compound  case  functional  remark  result
bare Co(0001) slab  reaction [C2H5O]* + Hf(NMe2)4 → NMe2* + [C2H5O]Hf(NMe2)3 (Hf(NMe2)4 = tetrakis(dimethylamido)hafnium) at a full inhibitor layer of ethanol (bound by EtOH → C2H5O* + ½ H2; 5.4 per nm²), 1.47 nm² surface unit cell  rev-vdW-DF2//r2SCAN+rVV10  not checked against measurements; an unconfirmed saddle  E_TS relative to the separated reactants 1.77 eV; activation barrier relative to the adsorbed state 2.35 eV
Ni substituting for Al at the (101)[010] symmetric tilt grain boundary in θ-CuAl2  one solute atom per 0.92 nm²  RPBE  not checked against measurements; a lower structure of the clean boundary exists  impurity segregation energy at the most favourable site with respect to a substitutional lattice site in bulk CuAl₂ (negative = exothermic) -0.83 eV